quartz-type boron arsenate / a photodiode's simulation (drift-diffusion, with HSE06's gap and AMSET on r2SCAN's bands) / bandwidth-efficiency product 0.00 GHz / quantum efficiency under 193 nm illumination 0.00 %
BaLuAgSe₃ (Cmcm) / a photodiode's simulation (drift-diffusion, with HSE06's gap and carriers and r2SCAN+rVV10's spectrum) / bandwidth-efficiency product 0.00 GHz / quantum efficiency under 980 nm illumination 0.00 %
Na₂Si₂S₅ (Cmcm) / a photodiode's simulation (drift-diffusion, with HSE06's gap and AMSET on r2SCAN's bands) / bandwidth-efficiency product 0.00 GHz / quantum efficiency under 355 nm illumination 0.00 %
La2Si3O9 (P63/m) / a photodiode's simulation (drift-diffusion, with HSE06's gap and AMSET on r2SCAN's bands) / bandwidth-efficiency product 0.00 GHz / quantum efficiency under 248 nm illumination 0.00 %
Zn4Se3S (P-43m) / a photodiode's simulation (drift-diffusion, with HSE06's gap and AMSET on r2SCAN's bands) / bandwidth-efficiency product 0.00 GHz / quantum efficiency under 580 nm illumination 0.00 %
rhombohedral aluminum carbide (R3̄m) / a photodiode's simulation (drift-diffusion, with HSE06's gap and AMSET on r2SCAN's bands) / bandwidth-efficiency product 0.00 GHz / quantum efficiency under 670 nm illumination 0.00 %
hafnium germanate (I4₁/a) / a photodiode's simulation (drift-diffusion, with HSE06's gap and AMSET on r2SCAN's bands) / bandwidth-efficiency product 0.00 GHz / quantum efficiency under 248 nm illumination 0.00 %
rocksalt magnesium oxide / a photodiode's simulation (drift-diffusion, with HSE06's gap and AMSET on r2SCAN's bands) / bandwidth-efficiency product 0.00 GHz / quantum efficiency under 355 nm illumination 0.00 %
Na2Ge2S5 (Cmcm) / a photodiode's simulation (drift-diffusion, with HSE06's gap and AMSET on r2SCAN's bands) / bandwidth-efficiency product 0.00 GHz / quantum efficiency under 355 nm illumination 0.00 %
KInTe₂ (I4/mcm) / a photodiode's simulation (drift-diffusion, with HSE06's gap and AMSET on r2SCAN's bands) / bandwidth-efficiency product 0.00 GHz / quantum efficiency under 670 nm illumination 0.00 %
KPaO3 (Pm-3m) / a photodiode's simulation (drift-diffusion, with HSE06's gap and AMSET on r2SCAN's bands) / bandwidth-efficiency product 0.00 GHz / quantum efficiency under 266 nm illumination 0.00 %
BaGe₇N₁₀ (Pc) / a photodiode's simulation (drift-diffusion, with HSE06's gap and AMSET on r2SCAN's bands) / bandwidth-efficiency product 0.00 GHz / quantum efficiency under 355 nm illumination 0.00 %